Simulation summary

An O atom (neighbours Ga at 1.85 Å (which has 4 O), Ga at 1.86 Å (4 O), Zn at 2.10 Å (3 O); 3.36 Å from the defect) at an O vacancy (charge 0; the missing O was bonded to 2 Ga and 1 Zn; nearest metals Ga at 1.6 Å, Zn at 1.7 Å, Ga at 2.8 Å, Zn at 3.0 Å and Ga at 3.2 Å) in amorphous gallium-zinc oxide (1:1 Ga:Zn) was studied in LAK with a full core hole on r2SCAN geometries (remark: such values missed their lab check; a learned potential made the glass), where its shift of the onset of the O K-edge absorption (relative to the same atom without the defect) equals -0.25 eV and its shift of the centroid of the O K-edge absorption (relative to the same atom without the defect) equals 0.00 eV.

Within r2SCAN with a full core hole, an O atom (neighbours Zn at 1.86 Å (which has 4 O), Zn at 2.01 Å (5 O), In at 2.12 Å (5 O), In at 2.27 Å (5 O); 2.72 Å from the defect) at an O vacancy (charge 0; the missing O was bonded to 2 In and 2 Zn; nearest metals In at 1.6 Å, Zn at 1.9 Å, In at 2.2 Å, Zn at 2.7 Å and In at 3.8 Å) in amorphous In-Zn oxide (In:Zn = 5:1) (remark: such values missed their lab check; a learned potential made the glass; it may ionize in a larger cell) is found to have a shift of the onset of the O K-edge absorption (relative to the same atom without the defect) of 0.00 eV and a shift of the centroid of the O K-edge absorption (relative to the same atom without the defect) of -0.03 eV.

An O atom (neighbours Zn at 1.95 Å (which has 3 O), Zn at 1.95 Å (4 O), In at 2.08 Å (5 O); 3.38 Å from the defect) at an O vacancy (charge 0; the missing O was bonded to 1 In, 1 Ga and 2 Zn; nearest metals In at 1.9 Å, Zn at 2.0 Å, Zn at 2.2 Å, Ga at 2.3 Å and Zn at 3.6 Å) in amorphous InGaZnO4 of low density (5.53 g/cm³) was studied in r2SCAN with half a core hole (remark: such values missed their lab check; a learned potential made the glass), where its shift of the onset of the O K-edge absorption (relative to the same atom without the defect) equals -1.44 eV and its shift of the centroid of the O K-edge absorption (relative to the same atom without the defect) equals -0.24 eV.

Within r2SCAN with a full core hole, an O atom (neighbours Ga at 1.98 Å (which has 4 O), In at 2.05 Å (4 O), In at 2.06 Å (5 O), Zn at 2.11 Å (4 O); 1.87 Å from the defect) at an O vacancy (charge +2; the missing O was bonded to 3 In and 1 Zn; nearest metals Zn at 2.1 Å, In at 2.3 Å, In at 2.4 Å, In at 2.6 Å and Ga at 3.8 Å) in amorphous mixed oxide of indium, gallium and zinc in the atomic proportions 3:1:1 (remark: such values missed their lab check; a learned potential made the glass) is found to have a shift of the onset of the O K-edge absorption (relative to the same atom without the defect) of 0.39 eV and a shift of the centroid of the O K-edge absorption (relative to the same atom without the defect) of -0.14 eV.

Within r2SCAN with a full core hole, an O atom (of a hydroxyl; neighbours Ga at 1.90 Å (which has 4 O), Zn at 2.07 Å (5 O); H at 0.978 Å; 0.98 Å from the defect) at interstitial H (charge +1; as a hydroxyl; nearest metals Ga at 2.4 Å, Zn at 2.6 Å, Zn at 2.8 Å, Ga at 2.8 Å and In at 3.0 Å) in amorphous mixed oxide of indium, gallium and zinc in the atomic proportions 1:1:2 (remark: such values missed their lab check; a learned potential made the glass) is found to have a shift of the onset of the O K-edge absorption (relative to the same atom without the defect) of 2.23 eV and a shift of the centroid of the O K-edge absorption (relative to the same atom without the defect) of 0.82 eV.

Within LAK with a full core hole on r2SCAN geometries, an O atom (neighbours Ga at 1.84 Å (which has 4 O), Zn at 1.87 Å (4 O), In at 2.19 Å (6 O); 2.65 Å from the defect) at an O vacancy (charge +2; the missing O was bonded to 2 In and 1 Zn; nearest metals In at 2.3 Å, In at 2.5 Å, Zn at 2.8 Å, Ga at 2.9 Å and Ga at 3.0 Å) in amorphous In-Ga-Zn oxide (In:Ga:Zn = 2:1:3) (remark: such values missed their lab check; a learned potential made the glass) is found to have a shift of the onset of the O K-edge absorption (relative to the same atom without the defect) of -0.47 eV and a shift of the centroid of the O K-edge absorption (relative to the same atom without the defect) of 0.33 eV.

Within LAK with a full core hole on r2SCAN geometries, an O atom (of a hydroxyl; neighbours Zn at 1.94 Å (which has 4 O), In at 2.07 Å (6 O); H at 1.001 Å; 1.0 Å from the defect) at interstitial H (charge +1; as a hydroxyl; nearest metals Zn at 2.4 Å, Zn at 2.5 Å, In at 2.6 Å, In at 2.9 Å and Zn at 2.9 Å) in amorphous indium-zinc oxide (1:3 In:Zn) (remark: such values missed their lab check; a learned potential made the glass; includes a lasting rearrangement of the glass) is found to have a shift of the onset of the O K-edge absorption (relative to the same atom without the defect) of 1.98 eV and a shift of the centroid of the O K-edge absorption (relative to the same atom without the defect) of 1.05 eV.

Within LAK with a full core hole on r2SCAN geometries, an O atom (neighbours Ga at 1.81 Å (which has 4 O), Zn at 2.06 Å (5 O), In at 2.23 Å (6 O), In at 2.31 Å (6 O); 2.72 Å from the defect) at an O vacancy (charge +2; the missing O was bonded to 1 In, 2 Ga and 1 Zn; nearest metals Zn at 2.4 Å, Ga at 2.5 Å, In at 2.8 Å, Ga at 2.9 Å and Ga at 3.5 Å) in amorphous In-Ga-Zn oxide (In:Ga:Zn = 3:2:1) (remark: such values missed their lab check; a learned potential made the glass) is found to have a shift of the onset of the O K-edge absorption (relative to the same atom without the defect) of -0.10 eV and a shift of the centroid of the O K-edge absorption (relative to the same atom without the defect) of -0.07 eV.

An O atom (of a hydroxyl; neighbours Ga at 1.96 Å (which has 5 O), In at 2.23 Å (6 O); H at 0.971 Å; 0.97 Å from the defect) at interstitial H (charge +1; as a hydroxyl; nearest metals Ga at 2.5 Å, Ga at 2.7 Å, Ga at 2.7 Å, In at 2.7 Å and Ga at 3.3 Å) in amorphous indium-gallium oxide (1:2 In:Ga) was studied in r2SCAN with half a core hole (remark: such values missed their lab check; a learned potential made the glass), where its shift of the onset of the O K-edge absorption (relative to the same atom without the defect) equals 1.65 eV and its shift of the centroid of the O K-edge absorption (relative to the same atom without the defect) equals 1.00 eV.

An O atom (neighbours Zn at 1.94 Å (which has 4 O), Zn at 2.03 Å (3 O), In at 2.11 Å (5 O), Zn at 2.22 Å (5 O); 3.25 Å from the defect) at an O vacancy (charge 0; the missing O was bonded to 3 In and 2 Zn; nearest metals Zn at 1.6 Å, In at 1.9 Å, In at 2.4 Å, Zn at 2.4 Å and In at 2.7 Å) in amorphous In-Zn oxide (In:Zn = 1:2) was studied in r2SCAN with a full core hole (remark: such values missed their lab check; a learned potential made the glass; includes a lasting rearrangement of the glass), where its shift of the onset of the O K-edge absorption (relative to the same atom without the defect) equals -0.73 eV and its shift of the centroid of the O K-edge absorption (relative to the same atom without the defect) equals 0.19 eV.

Within r2SCAN with half a core hole, an O atom (of a hydroxyl; neighbours Zn at 1.92 Å (which has 4 O), Zn at 1.95 Å (4 O); H at 0.991 Å; 0.99 Å from the defect) at interstitial H (charge +1; as a hydroxyl; nearest metals Zn at 2.5 Å, Zn at 2.5 Å, Zn at 2.6 Å, Zn at 2.8 Å and Zn at 2.9 Å) in amorphous gallium-zinc oxide (1:5 Ga:Zn) (remark: such values missed their lab check; a learned potential made the glass; includes a lasting rearrangement of the glass) is found to have a shift of the onset of the O K-edge absorption (relative to the same atom without the defect) of 1.73 eV and a shift of the centroid of the O K-edge absorption (relative to the same atom without the defect) of 1.27 eV.

Within LAK with a full core hole on r2SCAN geometries, a hydroxyl's O at interstitial H (charge +1) in amorphous In-Ga-Zn oxide (In:Ga:Zn = 4:1:1) (remark: such values missed their lab check; a learned potential made the glass; some sites aren't minima in HSE06; some sites include a lasting rearrangement of the glass) is found to have a shift of the onset of the O K-edge absorption (relative to the same atom without the defect, highest of 30 sites) of 2.44 eV, a scatter (1σ) of the shift of the onset of the O K-edge absorption (over 30 sites) of 0.35 eV, a shift of the onset of the O K-edge absorption (relative to the same atom without the defect, mean over the 4 sites where it's bonded to 2 In) of 2.05 eV, a shift of the onset of the O K-edge absorption (relative to the same atom without the defect, mean over the 4 sites where it's bonded to 2 In and 1 Ga) of 2.01 eV, a shift of the onset of the O K-edge absorption (relative to the same atom without the defect, mean over the 6 sites where it's bonded to 2 In and 1 Zn) of 1.92 eV and a shift of the onset of the O K-edge absorption (relative to the same atom without the defect, mean over the 11 sites where it's bonded to 3 In) of 1.97 eV.